With r2SCAN with a full core hole, we obtain for an O atom (neighbours Zn at 1.85 Å (which has 4 O), In at 2.04 Å (5 O), In at 2.04 Å (6 O)) in a-In-Zn-O (cation ratio In:Zn = 5:1) (quenched structure 4, no defects, broadening of 1 eV, energy axis shifted so the ZnO peak matches experiment) (remark: not checked against measurements; a learned potential made the glass) an O K-edge peak absorption cross section (single peak) of 0.81 Mb.